| formula | symmetry | functional | remark | energy of mixing from MgTe and MgS in the F-43m structure [meV/atom] |
|---|---|---|---|---|
| Mg2TeS | P-4m2 | AM05 | - | 48.71 |
| Mg4Te3S | P-43m | MS2 | doubtful: it includes the strain energy of another functional's geometry | 35.11 |